Computed values

| Compound | Space group | Theory | DOS within ~0.2 eV of E_F [states/eV per atom] |
|---|---|---|---|
| NbAgAu | P63/mmc | r2SCAN-L | 0.290 |